Sc3TiN4 [Pm-3m, #221] / PBEsol / DOS near E_F (about ±0.4 eV): 0.163 states/eV per atom / G_Hill: 180.9 GPa / Young's modulus (Voigt–Reuss–Hill average): 431.4 GPa / mixing enthalpy with respect to Fm-3m TiN and Fm-3m ScN: 13.03 meV atom⁻¹ / Voigt-Reuss-Hill Poisson ratio ν_VRH: 0.192 / longitudinal acoustic velocity (polycrystalline average): 10.09 km/s
WHfSTe3 [P3m1, #156], Ta-on-Hf substitution (TaHf), 1-in-4 replacement / rev-vdW-DF2 / DOS near E_F (about ±0.4 eV): 0.492 states/eV per atom
TiHfCN [I-4m2, #119] / r2SCAN+rVV10 / DOS near E_F (about ±0.4 eV): 0.272 states/eV per atom
TaNb3AsP3 [Cm, #8] / r2SCAN / DOS near E_F (about ±0.4 eV): 0.208 states/eV per atom
NiCu2Au [P2/m] / r2SCAN / DOS near E_F (about ±0.4 eV): 0.601 states/eV per atom
VWS2Se2, Fe-on-W substitution (Fe_{W}) in a sheet, 25% Fe substitution / vdW-DF2 (remark: doubtful) / DOS near E_F (about ±0.4 eV): 0.317 states/eV per atom
HfMoN2 [P-6, #174], Zr-on-Hf substitution (ZrHf) (3-fold site), 16.7% Zr substitution / PBEsol / DOS near E_F (about ±0.4 eV): 0.200 states/eV per atom
NbW3S7Se [P3m1] / rev-vdW-DF2 / DOS near E_F (about ±0.4 eV): 0.211 states/eV per atom